oxygen vacancy (V_O) close to the interface between amorphous La₂O₃ and amorphous HfO₂, in a-La₂O₃ 5.7 Å from interface 1, at a site bound to 4 La, Fermi energy at the a-La₂O₃ valence-band edge, against the isolated O₂ molecule
functional: hybrid DFT (HSE06)
remark: one site in one model; a nearby site is lower; a lower state of another sort isn't counted; not converged with the cell's size; not checked against measurements
E_f (q = +1): 2.15 eV

bare Co(0001), surface Co atom (bonded to 9 Co, and to As of the adsorbate; 0.1 Å above the adsorbate-free surface's top heavy atom) beside intact adsorbed AsH3, coverage 1.19 per nm²
functional: r2SCAN+rVV10
remark: at best metastable, as a reacted form is lower
minimum bond distance r_min(Co–Co): 2.46 Å
longest Co–Co bond: 2.48 Å
Co–As bond length to the adsorbate: 2.31 Å

c-Si, substitutional germanium impurity adjacent to a substitutional gold impurity, charge 0, spin 3/2, about C3v symmetry, nucleus: Ge with 3 Si at 2.38 Å and 1 Au at 2.52 Å, part of the defect, 2.52 Å from the atom with the most spin
functional: PBEsol on HSE06 geometries
remark: the ground state is unsure; the isotropic part lacks core polarization
⁷³Ge isotropic HF parameter a: -12.4 MHz
anisotropic ⁷³Ge hyperfine coupling constant b (A∥ = a + 2b): -3.94 MHz

4H-SiC [P6₃mc, #186], hydrogen interstitial defect adjacent to a gallium dopant on a silicon site, 4H polytype, charge -1, spin 1/2, on the quasi-cubic site of Si, about Cs symmetry, nucleus: C with 4 Si at 1.88 to 1.91 Å, 2.3 Å from the atom with the most spin
functional: hybrid DFT (HSE06)
remark: this charge is never the stable one
¹³C Fermi contact term a: 18.9 MHz
dipolar ¹³C hyperfine coupling constant T (A∥ = a_iso + 2T): 4.21 MHz
site spin magnetisation (Voronoi-cell integration): 0.037 electrons
s contribution to the site's PAW-sphere spin magnetisation: 0.003 electrons
site-projected net spin of p character (PAW sphere): 0.019 electrons

a-Ta₂O₅ with 4.7 OH/nm², reaction O-H* + O-HfCl3* → (O)2HfCl2* + HCl (later ligand exchange; following O-H* + HfCl4 → O-HfCl3* + HCl; the grafted Hf is bonded to two O and one OH of the surface), 1.27 nm² slab cell
functional: r2SCAN+rVV10
remark: may be largely strain; one patch of a glass that a learned potential made
ΔE_ZPE of the reaction, with the products at infinite separation: -0.13 eV

tetragonal C1 N1 Ti2 [I4₁/amd, #141], oxygen diffusing interstitially, parallel to [001], the direction of highest diffusivity, at equilibrium O replaces one N and pushes it off its site
functional: r2SCAN+rVV10 + harmonic transition-state theory on rescaled r2SCAN geometries and vibrations
remark: not checked against measurements; the lowest interstitial has a host atom off its site, which may take a high barrier to reach; in the undisturbed crystal it would dissolve less, bind to vacancies much more strongly and perhaps move faster; most of the impurity would be trapped at vacancies, so a measured diffusivity would be lower; reaching this path from the most stable site may cost more
log₁₀ D (D in m²/s) at 100 °C: -31.4
log₁₀ D (D in m²/s) at 400 °C: -20.7
log₁₀ D (D in m²/s) at 800 °C: -15.8
activation energy for diffusion from the Arrhenius slope at 400 °C: 1.77 eV
log10 D_0 (D_0 in m²/s, T = 400 °C): -7.4

aqueous oxidation of the Si-Ge bond of SiH2-Ge on an edge of a ten-atom cage cut from silicon and capped with H, as on a (100) face, with Si elsewhere (a cluster model of SiGe) by peracetic acid, single-step oxidation in 1 M etchant, 3 extra water molecules treated explicitly
functional: r2SCAN-D4/SMD//B3LYP-D4
remark: this method missed its lab check; a structure keeps a stray imaginary mode; ωB97M-V's barriers for Ge and SiGe are far above those from measured etch rates
activation free energy at 25 °C (largest rise from the reactants or any earlier minimum): 73.9 kJ mol⁻¹
lg(k/s⁻¹) per bond from Eyring theory at 25 °C and c(etchant) = 1 mol/L: -0.2

sapphire (Al₂O₃), silicon dopant on an aluminum site adjacent to a calcium dopant on an aluminum site, charge 0, atom: Si with 6 O at 1.81 to 1.83 Å, part of the defect
functional: DFT (r2SCAN)
QTAIM atomic charge of Si in the ground state: 3.21 e

CH₂C(a) → CHC(a) + H(a) on the Al-terminated (100) face of NiAl
functional: harmonic transition-state theory on RPBE//rev-vdW-DF2
log10 k_f(200 °C) in s⁻¹: 3.6
log10 k_f(300 °C) in s⁻¹: 5.3
log10 k_f(400 °C) in s⁻¹: 6.4
log10 of the reverse rate constant in s⁻¹ at 300 °C, per site at unit coverages: 4.5

the reaction SiH4* → SiH3* + H* on Co/Si-terminated CoSi(100) precovered with 3.2 Me-amd per nm², 1.56 nm² cell, Me-amd: N,N'-dimethylacetamidinate
functional: RPBE//rev-vdW-DF2
remark: it may split as it lands; the layer has a lower arrangement that the search missed; the reactant is unbound in this method, so this means little
activation energy (E_a) relative to the adsorbed reactant state: 0.46 eV

amorphous SiBCN with 8% H (modelled as Si28B24N54C8H10), one NO molecule, at one cell's bottleneck, in a ring of 5 Si, 2 B and 7 N atoms, centred 1.27 Å from the nearest atom of the undisturbed glass, closest contact N to H 2.08 Å
functional: rev-vdW-DF2 on r2SCAN+rVV10 geometries
remark: not checked against measurements; the glass is a bond-switching model; the search can miss sites where the gas takes an electron or reacts; for the intact gas, which may also react with the glass; a structure isn't fully relaxed; another electronic state may be lower
E_TS − E_min for diffusion (TS: highest point of the easiest path through the glass, min: lowest-energy site): 1.23 eV

gallium zinc oxide (amorphous, 1 Ga per 1 Zn), O atom (bonded to 2 Ga and 2 Zn; 2.57 Å from the defect) at an O vacancy with one H 2.5 Å away (charge -1; as H on metal; the missing O was bonded to 1 Ga and 2 Zn; the metals nearest to the vacant site are Ga at 1.6 Å, Zn at 1.7 Å, Zn at 2.2 Å, Ga at 2.9 Å and Ga at 3.3 Å)
functional: LAK on r2SCAN geometries
remark: such values missed their lab check; a learned potential made the glass; metals trap two of the electrons
oxygen-17 quadrupolar coupling C_Q: 1.90 MHz

non-crystalline In–Ga–Zn oxide with [In]:[Ga]:[Zn] = 2:3:1, Zn atom (bonded to 4 O at 1.94 to 2.12 Å), defect-free, melt-quenched sample 6
functional: LAK on r2SCAN geometries
remark: such values missed their lab check; a learned potential made the glass
⁶⁷Zn quadrupolar coupling constant C_Q: 24.0 MHz

amorphous In-Ga oxide (In:Ga = 2:1), O atom (bonded to 2 In and 1 Ga at 1.87 to 2.29 Å), defect-free, quenched sample 8
functional: r2SCAN with semicore states
remark: such values missed their lab check; a learned potential made the glass
oxygen-17 quadrupolar coupling C_Q: 4.40 MHz

reaction Ti(N(CH3)2)3(Cp)* → Ti(N(CH3)2)2(Cp)* + N(CH3)2* on Si/Ti-terminated C54-TiSi2(131) (axes a < b < c)
functional: harmonic transition-state theory on rev-vdW-DF2
remark: this method missed its lab check on barriers
log10 of the reverse rate constant in s⁻¹ at 300 °C, per site at unit coverages: -12.8
reactive sticking coefficient at 300 °C (log10): 0.0

SiO₂/4H-SiC structure with polar interfaces, C atom (bonded to 2 H at 1.08 to 1.10 Å and 2 Si at 1.95 to 1.98 Å; bonded to the added H; 0.7 Å into the amorphous SiO2 from the interface at the Si face (0001) of 4H-SiC) at interstitial H (charge +1; 1.1 Å into the amorphous SiO2 from the interface at the Si face (0001) of 4H-SiC) in a stack
functional: PBEsol ΔSCF on HSE06 geometries
remark: atoms' shifts narrowly missed their lab check; one small model of the interface; includes this model's interface dipole
C 1s core-level shift relative to the mean binding energy inside defect-free 4H-SiC: 0.78 eV
ΔE_init(C 1s) relative to the mean binding energy inside defect-free 4H-SiC: 0.48 eV
final-state term of ΔBE(C 1s) vs. avg. BE inside defect-free 4H-SiC: 0.30 eV

rutile TiO₂ [P4₂/mnm, #136], technetium dopant on a titanium site, charge +1, spin 1, about C2 symmetry, nucleus: Tc with 6 O at 1.85 to 2.04 Å, part of the defect and with the most spin
functional: hybrid DFT (HSE06)
remark: not checked against measurements
C_Q(⁹⁹Tc): 30.7 MHz
nuclear quadrupole coupling asymmetry η: 0.65

SiH₂(OH)-SiH₃ + HF₂⁻ + NH₄⁺ (aqueous Si–Si cleavage, Si cluster model), 3 additional explicit water molecules, 1 M preassociated etchant, associative pathway
functional: ωB97M-V/SMD//B3LYP-D4
remark: this method missed its lab check; no saddle was found, so a constrained structure stands in for it
ΔG_TS1 vs. isolated reactants (Si–F bond making plus 2 H transfers, T = 25 °C): 72.7 kJ mol⁻¹

indium gallium oxide (amorphous, 1 In per 5 Ga), O atom (bonded to 3 Ga; 3.25 Å from the defect) at an O vacancy (charge 0; the missing O was bonded to 1 In and 2 Ga; nearest metals Ga at 1.4 Å, In at 2.0 Å, Ga at 2.7 Å, Ga at 2.9 Å and Ga at 3.3 Å)
functional: LAK on r2SCAN geometries
remark: such values missed their lab check; a learned potential made the glass
oxygen-17 quadrupolar coupling C_Q: 5.69 MHz

indium zinc oxide (amorphous, 1 In per 1 Zn), O atom (bonded to 2 In and 1 Zn; to 3 In and 1 Zn without the defect; 3.60 Å from the defect) at interstitial H (charge -1; as a hydroxyl; nearest metals Zn at 2.4 Å, Zn at 2.5 Å, Zn at 2.6 Å, Zn at 2.8 Å and In at 3.3 Å)
functional: DFT (r2SCAN)
remark: not checked against measurements; a learned potential made the glass; it may ionize in a larger cell; metals trap two of the electrons, and in HSE06 such forms are almost never as stable as charge +1; without the cell's charged background, about 0.2 eV higher per unit of positive charge; with the core hole its sign may differ
O 1s XPS binding energy shift (initial-state approximation) referenced to the mean of all O sites in the defect-free film: -0.24 eV
O 1s binding energy shift in the initial-state approximation, relative to the same atom without the defect: 0.11 eV

Mo(110) (clean), band of the antisymmetric C-H stretch of CH3 bonded to three Mo (one mode per cell) at the reacting site before the step Me* → CH2* + H* (earlier: Me is adsorbed alone), lateral cell size 1.1 nm²
functional: rev-vdW-DF2
remark: such values missed their lab check in r2SCAN+rVV10
harmonic vibrational frequency: 2682 1/cm

cubic C1 Ti1 [Fm-3m, #225], one N atom captured by the C monovacancy, C vacancy creation plus N insertion beside 6 Ti, chemical potentials set by N₂ gas and pure carbon
functional: r2SCAN+rVV10 on rescaled r2SCAN geometries
remark: not checked against measurements
solution energy E_sol excluding zero-point energy: -2.37 eV
heat of solution with the ZPE correction calculated in r2SCAN: -2.35 eV

silicon-rich amorphous SiN:H network in which H makes up 13% of the atoms (Si₅₂N₅₆H₁₆ cell), one H2 molecule
functional: PBE0-D3(BJ) on r2SCAN+rVV10 geometries
remark: not checked against measurements; the glass is a bond-switching model
E_sol (most stable site, vs. free gas, < 0 if bound, median of 5 cells): -0.16 eV

GaAs (110) (clean surface, in-plane strain −3.0%), reaction AsH3(g) → AsH2* + H* (dissociative adsorption; AsH2 goes to the Ga atom and H to the As atom) at two bonded surface atoms (bare Ga and bare As), 1.27 nm² slab cell
functional: transition-state theory on RPBE//r2SCAN+rVV10
remark: r2SCAN+rVV10 missed its lab check on barriers
log10 of the reaction rate per free site in s⁻¹ from the gas at 1 Torr and 400 °C: -5.7
log10 of the reaction rate per free site in s⁻¹ from the gas at 1 Torr and 550 °C: -4.1
log10 of the reaction rate per free site in s⁻¹ from the gas at 1 Torr and 700 °C: -3.0

bixbyite In2O3 [Ia-3], Au on In's site, on the In site with 6 O neighbours at a mean 2.18 Å, net spin 0 μB at charge +2 and 1 μB at charge +1
functional: DFT (r2SCAN)
remark: one charge is never the lowest (negative U)
generalised configuration coordinate offset ΔQ between the +2 and +1 charge states: 2.21 amu^½ Å
max. atomic displacement, +2/+1: 0.26 Å

amorphous SiO₂ with a surface OH density of 4.1 nm⁻², gain peak (mostly the symmetric C-H stretch of CH3 bonded to O) in the infrared difference spectrum (after less before, reacting groups only, field normal to the surface, 20 cm-1 line width) of the step O-H* + Si(nPr)(OMe)3 → O-Si(OMe)3* + C3H8, lateral cell size 1.5 nm²
functional: r2SCAN+rVV10
remark: such values missed their lab check in r2SCAN+rVV10; one small patch, and a learned potential made the glass; the product may have lower forms
harmonic vibrational frequency: 3015 1/cm

the reaction CH3NC(CH3)NCH2* + O* → CH3NC(CH3)NCH* + OH* on Cu(111)
functional: harmonic transition-state theory on rev-vdW-DF2
remark: this method missed its lab check on barriers
log10 of the forward rate constant in s⁻¹ at 200 °C, per site at unit coverages: 6.1
log10 of the forward rate constant in s⁻¹ at 300 °C, per site at unit coverages: 7.4
log10 of the forward rate constant in s⁻¹ at 400 °C, per site at unit coverages: 8.3
log10 of the reverse rate constant in s⁻¹ at 300 °C, per site at unit coverages: 6.4

gallium zinc oxide (amorphous, 1 Ga per 2 Zn), O atom (bonded to 3 Zn; 3.96 Å from the defect) at interstitial H (charge -1; as a hydroxyl; nearest metals Ga at 2.4 Å, Zn at 2.5 Å, Zn at 2.5 Å, Zn at 2.7 Å and Zn at 2.7 Å)
functional: HSE06 on r2SCAN geometries
remark: such values missed their lab check; a learned potential made the glass; metals trap two of the electrons, and in HSE06 such forms are almost never as stable as charge +1; includes a lasting rearrangement of the glass
oxygen-17 quadrupolar coupling C_Q: 4.81 MHz

clean β-Ga₂O₃(010) slab, F atom (in F4Mo; bonded to Mo; F-Mo 1.82 Å) of reacted MoF6 (split into F4Mo (on Ga and O) and 2 × F (on Ga)), adsorbed at an areal density of 0.73/nm²
functional: r2SCAN ΔSCF on r2SCAN+rVV10 geometries
remark: not checked against measurements; the surface is metastable, as it has a lower form; other products may be lower
F 1s binding-energy shift excluding final-state relaxation, relative to F bound to Mo in gaseous MoF₆: 0.05 eV

GaN(0001) at θ(F) = 0.75 ML with respect to top-layer Ga, ligand transfer F* + Hacac → acac* + HF, which hands acac to a top Ga atom (originally bonded to 3 N and 3 F), lateral cell area of 1.40 nm²
functional: r2SCAN+rVV10
remark: this method missed its lab check on barriers; a higher saddle may lie on the way; other bonds change too; the barrier may be largely the molecule's release from another site; the polar slab has an unscreened field
ΔE‡ relative to the adsorbed state: 0.41 eV
transition-state energy relative to the separated reactants: -2.59 eV
activation energy of the reverse reaction, measured from the adsorbed products: 0.40 eV

low-density amorphous InGaZnO₄ (5.53 g/cm³), Zn atom (neighbours O at 1.91, 1.99 and 2.06 Å; H at 1.63 Å; nearest metal Zn at 2.71 Å; 1.63 Å from the defect) at an O vacancy holding one H (charge -1; as H on metal; the missing O was bonded to 3 In and 1 Zn; nearest metals Zn at 2.1 Å, In at 2.3 Å, In at 2.5 Å, In at 2.5 Å and In at 2.8 Å)
functional: r2SCAN ΔSCF
remark: not checked against measurements; a learned potential made the glass; it may ionize in a larger cell; metals trap two of the electrons, and in HSE06 such forms are almost never as stable as charge +1; without the cell's charged background, about 0.2 eV higher per unit of positive charge
Zn 2p BE shift vs. mean Zn BE of the defect-free film: 0.27 eV

self-trapped holes (a peroxide at charge +2) in amorphous In-Ga-Zn oxide (In:Ga:Zn = 5:1:3), on atoms within a few Å of an O site at the top of the valence band, originally bonded to Zn at 1.89 Å, In at 2.07 Å, In at 2.24 Å, In at 2.24 Å
functional: hybrid DFT (HSE06)
remark: a learned potential made the glass; not checked against measurements, and a related check on crystals missed; a single hole may be bound too weakly; one site in one model
U_eff: -0.69 eV